{"compound": "bond-breaking step CH3CH2OH* → CH3CH2O* + H* on fluorine-precovered molybdenum (110), 10.7 F nm⁻²", "system": "cell cross-section 1.12 nm^2", "method": "rev-vdW-DF2", "remark": "not checked against measurements; the layer has a lower arrangement that the search missed", "reaction energy E_rxn, non-interacting separate adsorbates [eV]": -1.08}
{"compound": "the reaction Ru(C2H5)(CO)2* → Ru(CO)2* + C2H5* on Ru(0001)", "method": "optB88-vdW//rev-vdW-DF2", "remark": "this method puts whole depositions too far uphill", "reaction energy E_rxn, non-interacting separate adsorbates [eV]": 0.16}